According to MS2, V6O13 (C2/m) has a spin magnetic moment of V of 0.75 μB and a spin magnetic moment of O of 0.14 μB.

According to MS2, calcite-type VBO3 (R-3c) has a spin magnetic moment of V of 1.58 μB.